a-In₂O₃, O atom (bonded to 3 In; to 4 In without the defect; 2.79 Å from the defect) at an O vacancy (charge +2; the missing O was bonded to 3 In; nearest metals In at 2.2 Å, In at 2.4 Å, In at 2.6 Å, In at 3.2 Å and In at 3.6 Å); DFT (r2SCAN) (remark: not checked against measurements; a learned potential made the glass; without the cell's charged background, about 0.2 eV higher per unit of positive charge; with the core hole its sign may differ); O 1s BE shift (initial state only) vs. mean O BE of the defect-free film 0.07 eV; ΔEB(O 1s, initial state) with respect to the same site in the defect-free cell -0.01 eV
low-density a-InGaZnO₄ (ρ = 5.24 g/cm³), O atom (bonded to 2 In and 1 Ga; 3.90 Å from the defect) at an O vacancy (charge 0; the missing O was bonded to 1 Ga and 2 Zn; nearest metals Zn at 1.4 Å, Zn at 1.6 Å, Ga at 1.6 Å, Zn at 3.5 Å and Ga at 3.6 Å); DFT (r2SCAN) (remark: not checked against measurements; a learned potential made the glass; with the core hole its sign may differ); O 1s BE shift (initial state only) vs. mean O BE of the defect-free film -0.62 eV; ΔEB(O 1s, initial state) with respect to the same site in the defect-free cell 0.01 eV
a-GaZnO (Ga:Zn = 1:5), O atom (bonded to 1 Ga and 2 Zn; 3.53 Å from the defect) at interstitial H (charge -1; as H on metal; nearest metals Zn at 1.6 Å, Zn at 1.8 Å, Zn at 2.6 Å, Ga at 2.9 Å and Zn at 3.2 Å); DFT (r2SCAN) (remark: not checked against measurements; a learned potential made the glass; usually not the lowest form at this charge; without the cell's charged background, about 0.2 eV higher per unit of positive charge; with the core hole its sign may differ); O 1s BE shift (initial state only) vs. mean O BE of the defect-free film -0.75 eV; ΔEB(O 1s, initial state) with respect to the same site in the defect-free cell -0.17 eV
non-crystalline In–Ga–Zn oxide with [In]:[Ga]:[Zn] = 1:1:4, O atom (of a hydroxyl; neighbours Zn at 2.02 Å (which has 4 O), Zn at 2.09 Å (4 O), In at 2.27 Å (5 O); H at 0.982 Å; 0.98 Å from the defect) at an O vacancy holding two H (charge +2; as one H on metal and a hydroxyl; the missing O was bonded to 1 In and 3 Zn; nearest metals Zn at 1.9 Å, Zn at 2.0 Å, Zn at 2.4 Å, In at 2.6 Å and Ga at 3.1 Å); DFT (r2SCAN) (remark: not checked against measurements; a learned potential made the glass; without the cell's charged background, about 0.2 eV higher per unit of positive charge; with the core hole its sign may differ); O 1s BE shift (initial state only) vs. mean O BE of the defect-free film 0.77 eV; ΔEB(O 1s, initial state) with respect to the same site in the defect-free cell 1.12 eV
non-crystalline In–Ga–Zn oxide with [In]:[Ga]:[Zn] = 3:1:1, O atom (neighbours Zn at 1.94 Å (which has 4 O), In at 2.01 Å (5 O), In at 2.10 Å (6 O), Zn at 2.19 Å (4 O); 2.2 Å from the defect) at an O vacancy (charge +2; the missing O was bonded to 2 In, 1 Ga and 1 Zn; nearest metals Zn at 2.1 Å, In at 2.4 Å, Ga at 2.5 Å, In at 2.7 Å and Zn at 3.3 Å); DFT (r2SCAN) (remark: not checked against measurements; a learned potential made the glass; includes a lasting rearrangement of the glass; without the cell's charged background, about 0.2 eV higher per unit of positive charge; with the core hole its sign may differ); O 1s BE shift (initial state only) vs. mean O BE of the defect-free film 0.34 eV; ΔEB(O 1s, initial state) with respect to the same site in the defect-free cell 0.67 eV
amorphous In-Ga-Zn oxide (In:Ga:Zn = 1:4:1), O atom (bonded to 2 In and 2 Ga; to 2 In and 1 Ga without the defect; 3.16 Å from the defect) at an O vacancy holding two H (charge +2; as one H on metal and a hydroxyl; the missing O was bonded to 3 Ga; nearest metals Ga at 1.8 Å, Ga at 2.4 Å, Ga at 2.8 Å, Ga at 2.9 Å and Ga at 3.1 Å); DFT (r2SCAN) (remark: not checked against measurements; a learned potential made the glass; without the cell's charged background, about 0.2 eV higher per unit of positive charge; with the core hole its sign may differ); O 1s BE shift (initial state only) vs. mean O BE of the defect-free film 0.48 eV; ΔEB(O 1s, initial state) with respect to the same site in the defect-free cell 1.01 eV
non-crystalline In–Ga–Zn oxide with [In]:[Ga]:[Zn] = 2:1:1, O atom (bonded to 3 In and 1 Ga; 2.47 Å from the defect) at interstitial H (charge -1; as a hydroxyl; nearest metals Zn at 2.4 Å, Zn at 2.5 Å, In at 2.6 Å, In at 2.8 Å and In at 3.0 Å); DFT (r2SCAN) (remark: not checked against measurements; a learned potential made the glass; metals trap two of the electrons, and in HSE06 such forms are almost never as stable as charge +1; without the cell's charged background, about 0.2 eV higher per unit of positive charge; with the core hole its sign may differ); O 1s BE shift (initial state only) vs. mean O BE of the defect-free film -0.28 eV; ΔEB(O 1s, initial state) with respect to the same site in the defect-free cell -0.38 eV
non-crystalline In–Ga–Zn oxide with [In]:[Ga]:[Zn] = 4:1:1, O atom (bonded to 3 In; 3.57 Å from the defect) at interstitial H (charge -1; as H on metal; nearest metals In at 1.8 Å, In at 1.9 Å, Zn at 3.1 Å, In at 3.3 Å and Ga at 3.3 Å); DFT (r2SCAN) (remark: not checked against measurements; a learned potential made the glass; usually not the lowest form at this charge; without the cell's charged background, about 0.2 eV higher per unit of positive charge; with the core hole its sign may differ); O 1s BE shift (initial state only) vs. mean O BE of the defect-free film -0.40 eV; ΔEB(O 1s, initial state) with respect to the same site in the defect-free cell 0.00 eV
a-Ga₂O₃, O atom (bonded to 3 Ga; 3.08 Å from the defect) at interstitial H (charge +1; as a hydroxyl; nearest metals Ga at 2.4 Å, Ga at 2.5 Å, Ga at 2.6 Å, Ga at 2.7 Å and Ga at 3.2 Å); DFT (r2SCAN) (remark: not checked against measurements; a learned potential made the glass; without the cell's charged background, about 0.2 eV higher per unit of positive charge; with the core hole its sign may differ); O 1s BE shift (initial state only) vs. mean O BE of the defect-free film -0.07 eV; ΔEB(O 1s, initial state) with respect to the same site in the defect-free cell 0.11 eV
a-InGaO (In:Ga = 1:2), O atom (bonded to 1 In and 2 Ga; 2.90 Å from the defect) at an O vacancy holding two H (charge 0; as two H on metals; the missing O was bonded to 1 In and 2 Ga; nearest metals Ga at 1.9 Å, In at 2.4 Å, In at 3.1 Å, Ga at 3.3 Å and Ga at 3.4 Å); DFT (r2SCAN) (remark: not checked against measurements; a learned potential made the glass; includes a lasting rearrangement of the glass; with the core hole its sign may differ); O 1s BE shift (initial state only) vs. mean O BE of the defect-free film 0.00 eV; ΔEB(O 1s, initial state) with respect to the same site in the defect-free cell 0.21 eV
amorphous In-Ga-Zn oxide (In:Ga:Zn = 1:1:2), O atom (bonded to 2 In and 1 Zn; 3.36 Å from the defect) at interstitial H (charge -1; as a hydroxyl; nearest metals Ga at 2.3 Å, Zn at 2.4 Å, Zn at 2.5 Å, Ga at 2.6 Å and In at 2.8 Å); DFT (r2SCAN) (remark: not checked against measurements; a learned potential made the glass; metals trap two of the electrons, and in HSE06 such forms are almost never as stable as charge +1; includes a lasting rearrangement of the glass; without the cell's charged background, about 0.2 eV higher per unit of positive charge; with the core hole its sign may differ); O 1s BE shift (initial state only) vs. mean O BE of the defect-free film -0.79 eV; ΔEB(O 1s, initial state) with respect to the same site in the defect-free cell 0.06 eV
non-crystalline In–Ga–Zn oxide with [In]:[Ga]:[Zn] = 2:1:2, O atom (bonded to 2 In and 2 Zn; to 2 In and 1 Zn without the defect; 3.02 Å from the defect) at interstitial H (charge +1; as a hydroxyl; nearest metals Zn at 2.5 Å, Zn at 2.5 Å, Zn at 2.5 Å, In at 2.6 Å and In at 2.7 Å); DFT (r2SCAN) (remark: not checked against measurements; a learned potential made the glass; the structure isn't a minimum in HSE06; without the cell's charged background, about 0.2 eV higher per unit of positive charge; with the core hole its sign may differ); O 1s BE shift (initial state only) vs. mean O BE of the defect-free film 0.03 eV; ΔEB(O 1s, initial state) with respect to the same site in the defect-free cell 0.58 eV
amorphous In-Zn oxide (In:Zn = 1:3), O atom (bonded to 2 In and 2 Zn; 3.57 Å from the defect) at an O vacancy (charge +2; the missing O was bonded to 1 In and 4 Zn; nearest metals Zn at 2.0 Å, Zn at 2.0 Å, In at 2.3 Å, Zn at 2.8 Å and Zn at 2.9 Å); DFT (r2SCAN) (remark: not checked against measurements; a learned potential made the glass; without the cell's charged background, about 0.2 eV higher per unit of positive charge; with the core hole its sign may differ); O 1s BE shift (initial state only) vs. mean O BE of the defect-free film 0.19 eV; ΔEB(O 1s, initial state) with respect to the same site in the defect-free cell 0.04 eV
amorphous In-Zn oxide (In:Zn = 1:1), O atom (bonded to 3 In and 1 Zn; 3.49 Å from the defect) (the higher in shift of 2 such) at an O vacancy (charge 0; the missing O was bonded to 1 In and 3 Zn; nearest metals Zn at 1.5 Å, Zn at 1.7 Å, Zn at 1.7 Å, Zn at 2.7 Å and In at 3.0 Å); DFT (r2SCAN) (remark: not checked against measurements; a learned potential made the glass; it may ionize in a larger cell; includes a lasting rearrangement of the glass; with the core hole its sign may differ); O 1s BE shift (initial state only) vs. mean O BE of the defect-free film -0.17 eV; ΔEB(O 1s, initial state) with respect to the same site in the defect-free cell 0.10 eV
amorphous In-Ga-Zn oxide (In:Ga:Zn = 1:3:2), O atom (bonded to 3 Ga; 2.71 Å from the defect) at an O vacancy holding one H (charge -1; as H on metal; the missing O was bonded to 2 Ga and 1 Zn; nearest metals Zn at 1.2 Å, Ga at 1.8 Å, Ga at 2.2 Å, Zn at 3.1 Å and Zn at 3.6 Å); DFT (r2SCAN) (remark: not checked against measurements; a learned potential made the glass; metals trap two of the electrons, and in HSE06 such forms are almost never as stable as charge +1; includes a lasting rearrangement of the glass; without the cell's charged background, about 0.2 eV higher per unit of positive charge; with the core hole its sign may differ); O 1s BE shift (initial state only) vs. mean O BE of the defect-free film 0.18 eV; ΔEB(O 1s, initial state) with respect to the same site in the defect-free cell -0.15 eV
non-crystalline In–Ga–Zn oxide with [In]:[Ga]:[Zn] = 4:2:3, O atom (neighbours In at 2.07 Å (which has 5 O), In at 2.12 Å (6 O), In at 2.14 Å (6 O)), sample 3, generated by quenching, no defect introduced; DFT (r2SCAN) (remark: not checked against measurements; a learned potential made the glass); O 1s BE shift (initial state only) vs. mean O BE of the defect-free film -0.45 eV
amorphous-Al₂O₃/β-Ga₂O₃(2̄01) stack, model's only O atom bonded to two Al in the amorphous Al2O3 in a stack; PBEsol on HSE06 geometries (remark: atoms' shifts narrowly missed their lab check; one small model of the interface; the glass has partly ordered; includes this model's interface dipole); initial-state O 1s binding-energy shift (relative to the mean line inside the β-Ga2O3) -0.72 eV
non-crystalline In–Ga–Zn oxide with [In]:[Ga]:[Zn] = 1:3:6, O atom (bonded to 1 In, 1 Ga and 1 Zn; 3.97 Å from the defect) at interstitial H (charge -1; as a hydroxyl; nearest metals Zn at 2.5 Å, Zn at 2.6 Å, In at 2.7 Å, Ga at 3.0 Å and Zn at 3.0 Å); DFT (r2SCAN) (remark: not checked against measurements; a learned potential made the glass; it may ionize in a larger cell; metals trap two of the electrons, and in HSE06 such forms are almost never as stable as charge +1; includes a lasting rearrangement of the glass; without the cell's charged background, about 0.2 eV higher per unit of positive charge; with the core hole its sign may differ); O 1s BE shift (initial state only) vs. mean O BE of the defect-free film 0.36 eV; ΔEB(O 1s, initial state) with respect to the same site in the defect-free cell 0.14 eV
amorphous In-Ga-Zn oxide (In:Ga:Zn = 2:1:3), O atom (bonded to 4 In; 3.75 Å from the defect) at an O vacancy (charge 0; the missing O was bonded to 2 In and 1 Zn; nearest metals Zn at 1.7 Å, In at 1.9 Å, In at 2.1 Å, In at 3.3 Å and Zn at 3.5 Å); DFT (r2SCAN) (remark: not checked against measurements; a learned potential made the glass; it may ionize in a larger cell; with the core hole its sign may differ); O 1s BE shift (initial state only) vs. mean O BE of the defect-free film 0.23 eV; ΔEB(O 1s, initial state) with respect to the same site in the defect-free cell 0.17 eV
a-InGaO (In:Ga = 3:1), O atom (bonded to 1 In and 2 Ga; 3.13 Å from the defect) at an O vacancy (charge +2; the missing O was bonded to 2 In and 1 Ga; nearest metals In at 2.5 Å, In at 2.6 Å, Ga at 2.9 Å, Ga at 3.1 Å and In at 3.5 Å); DFT (r2SCAN) (remark: not checked against measurements; a learned potential made the glass; without the cell's charged background, about 0.2 eV higher per unit of positive charge; with the core hole its sign may differ); O 1s BE shift (initial state only) vs. mean O BE of the defect-free film 0.23 eV; ΔEB(O 1s, initial state) with respect to the same site in the defect-free cell 0.01 eV
amorphous In-Ga oxide (In:Ga = 2:1), O atom (bonded to 3 In and 1 Ga; 2.67 Å from the defect) at interstitial H (charge +1; as a hydroxyl; nearest metals In at 2.5 Å, In at 2.6 Å, Ga at 2.6 Å, In at 2.6 Å and In at 2.7 Å); DFT (r2SCAN) (remark: not checked against measurements; a learned potential made the glass; without the cell's charged background, about 0.2 eV higher per unit of positive charge; with the core hole its sign may differ); O 1s BE shift (initial state only) vs. mean O BE of the defect-free film 0.20 eV; ΔEB(O 1s, initial state) with respect to the same site in the defect-free cell 0.12 eV
non-crystalline In–Ga–Zn oxide with [In]:[Ga]:[Zn] = 3:2:1, O atom (bonded to 1 In and 2 Ga; 3.78 Å from the defect) at interstitial H (charge +1; as a hydroxyl; nearest metals In at 2.6 Å, Ga at 2.6 Å, In at 2.8 Å, In at 3.1 Å and In at 3.1 Å); DFT (r2SCAN) (remark: not checked against measurements; a learned potential made the glass; includes a lasting rearrangement of the glass; without the cell's charged background, about 0.2 eV higher per unit of positive charge; with the core hole its sign may differ); O 1s BE shift (initial state only) vs. mean O BE of the defect-free film -0.29 eV; ΔEB(O 1s, initial state) with respect to the same site in the defect-free cell -0.17 eV
amorphous In-Zn oxide (In:Zn = 1:2), O atom (bonded to 3 In; to 3 In and 1 Zn without the defect; 3.13 Å from the defect) at interstitial H (charge +1; as a hydroxyl; nearest metals Zn at 2.4 Å, Zn at 2.6 Å, Zn at 2.6 Å, In at 2.7 Å and Zn at 2.8 Å); DFT (r2SCAN) (remark: not checked against measurements; a learned potential made the glass; without the cell's charged background, about 0.2 eV higher per unit of positive charge; with the core hole its sign may differ); O 1s BE shift (initial state only) vs. mean O BE of the defect-free film -0.18 eV; ΔEB(O 1s, initial state) with respect to the same site in the defect-free cell -0.29 eV
a-InZnO (In:Zn = 2:1), interstitial H (charge -1; with two electrons trapped on metals); DFT (r2SCAN) (remark: not checked against measurements; a learned potential made the glass; without the cell's charged background, about 0.2 eV higher per unit of positive charge; with the core hole its sign may differ; most sites may ionize in a larger cell; some sites aren't minima in HSE06; most sites include a lasting rearrangement of the glass; most sites are probably less stable than at charge +1); site-averaged initial-state chemical shift of the O 1s binding energy (mean for O up to 4 Å from the defect, OH groups excluded, relative to their own defect-free values, 8 defect sites) -0.09 eV; initial-state O 1s binding energy shift (averaged over non-hydroxyl O within 4 Å of the defect, relative to the same atoms in the defect-free structure, minimum of 8 sites) -0.19 eV; initial-state O 1s binding energy shift (averaged over non-hydroxyl O within 4 Å of the defect, relative to the same atoms in the defect-free structure, maximum of 8 sites) 0.05 eV